Simulation summary

DFT (r2SCAN) run on Ti2AlC (P6_3/mmc, hexagonal), Pd_i center finished: net Bader charge of palladium = -2.95 e, local magnetic moment on Pd = 0 μB, relaxation volume ΔV_rel = 13.1 Å³, minimum Pd-Al distance = 2.29 Å, minimum Pd-Ti distance = 2.87 Å
DFT (r2SCAN) run on TiSi (titanium monosilicide) (Pnma, orthorhombic), Pd_i center finished: net Bader charge of palladium = -1.35 e, local magnetic moment on Pd = 0 μB, relaxation volume ΔV_rel = 23.4 Å³, minimum Pd-Si distance = 2.35 Å, minimum Pd-Ti distance = 2.36 Å
DFT (r2SCAN) run on NiSi2 (nickel disilicide) (Fm-3m, cubic), Pd diffusion via vacancies, substituting for Si, as a complex with a vacant Si site finished: QTAIM charge of Pd in the ground-state configuration = -0.50 e, μ(Pd) in the lowest-energy state = 0 μB, defect-induced volume change upon relaxation, lowest-energy state = -10.3 Å³, shortest Pd-Ni distance in the lowest-energy state = 2.55 Å, shortest Pd-Si distance in the lowest-energy state = 2.57 Å
DFT (r2SCAN) run on TaSi2 (tantalum disilicide) (P6_222, hexagonal), interstitial Pd diffusion finished: QTAIM charge of Pd in the ground-state configuration = -2.33 e, μ(Pd) in the lowest-energy state = 0 μB, defect-induced volume change upon relaxation, lowest-energy state = 24.5 Å³, shortest Pd-Si distance in the lowest-energy state = 2.20 Å, shortest Pd-Ta distance in the lowest-energy state = 2.72 Å
r²SCAN on r²SCAN+rVV10 geometries run on bare Pd(111), surface Pd atom (bonded to 9 Pd, and to Ga of the adsorbate; level with the adsorbate-free surface's top heavy atom; one of 3 alike) beside reacted GaEt3 (split into C2H5Ga (on Pd) and 2 × C2H5 (on Pd)), coverage 0.95 per nm² (remark: other products may be lower) finished: Bader effective charge of palladium in the ground state = -0.16 e, Bader charge on Pd in the core-hole state, including the charge of the hole = 0.06 e, spread of initial-state Pd 3d5/2 binding-energy shifts over like sites (maximum minus minimum) = 0.13 eV
r²SCAN (VASP) run on Ag (silver) (Fm-3m, cubic), substitutional Pd solute on the Ag site at a coherent (111) twin boundary finished: Bader charge of Pd at the site nearest the fault plane = -0.2 e, minimum Pd–Ag separation for the site nearest the fault plane = 2.885 Å, off-center displacement of Pd at the site closest to the fault plane = 0.00 Å, palladium Bader net charge away from the fault (bulk-like site) = -0.2 e, d_min(Pd–Ag) far from the fault = 2.883 Å, distance of the Pd atom from its ideal site in the bulk-like region far from the fault = 0.00 Å
DFT (r2SCAN) run on W2C (ditungsten carbide) (P-31m, trigonal), Pd_C center, most stable of the symmetry-inequivalent sites finished: net Bader charge of palladium = -0.74 e, local magnetic moment on Pd = 0 μB, relaxation volume ΔV_rel = 12.8 Å³, minimum Pd-W distance = 2.38 Å
DFT (r2SCAN) run on IrO2 (iridium oxide) (P4_2/mnm, tetragonal), Pd_O center finished: net Bader charge of palladium = 0.27 e, local magnetic moment on Pd = 0 μB, relaxation volume ΔV_rel = 10.9 Å³, minimum Pd-Ir distance = 2.28 Å, minimum Pd-O distance = 2.30 Å
DFT (r2SCAN) run on MoN (Pnma), Pd on Mo's site finished: net Bader charge of palladium = 0.38 e, local magnetic moment on Pd = 0 μB, relaxation volume ΔV_rel = 2.3 Å³, minimum Pd-N distance = 2.25 Å, minimum Pd-Mo distance = 2.71 Å
DFT (r2SCAN) run on TiTaN2 (I41/amd), Pd on Ta's site, an ordered alloy finished: net Bader charge of palladium = 0.16 e, local magnetic moment on Pd = 0 μB, relaxation volume ΔV_rel = 4.9 Å³, minimum Pd-N distance = 2.00 Å
DFT (r2SCAN) run on RuAl (ruthenium aluminide) (Pm-3m, cubic), Pd diffusion via vacancies, starting from an Pd_Al–V_Al pair, whose minimum-energy arrangement puts Pd on the Ru sublattice (remark: a structure wasn't relaxed in its final electronic state) finished: Bader atomic charge of palladium in the transition-state configuration = -1.30 e, μ(Pd) at the transition state = 0 μB, relaxation volume at the saddle point = 4.6 Å³, minimum Pd-Al distance at the transition state = 2.56 Å, minimum Pd-Ru distance at the transition state = 2.62 Å
DFT (r2SCAN) run on MoP (molybdenum phosphide) (P-6m2, hexagonal), Pd_Mo center finished: net Bader charge of palladium = -0.02 e, local magnetic moment on Pd = 0 μB, relaxation volume ΔV_rel = 2.6 Å³, minimum Pd-P distance = 2.49 Å, minimum Pd-Mo distance = 3.18 Å
DFT (r2SCAN) run on one excess Pd atom in hydrogenated a-SiCN at 39 at.% H, q = +1, average of the lowest-energy sites of the cells (remark: the glass is a bond-switching model) finished: Pd Bader charge = -0.03 e, net spin moment = 1 μB
DFT (r2SCAN) run on RhSi (rhodium silicide) (Pnma, orthorhombic), Pd_Rh center finished: net Bader charge of palladium = -0.63 e, local magnetic moment on Pd = 0 μB, relaxation volume ΔV_rel = 1.7 Å³, minimum Pd-Si distance = 2.45 Å, minimum Pd-Rh distance = 2.81 Å